Simulation summary

Calculations on Pb2In(PO4)(P2O7) (P21/c) with r2SCAN yield a nearest neighbours (P–O) of 1.50 Å, a nearest neighbours (In–O) of 2.11 Å and a nearest neighbours (Pb–O) of 2.38 Å.

With r²SCAN+U, we obtain for BNiO₄Sc (Pmc2₁, #26) a net moment of 0.00 μB/atom.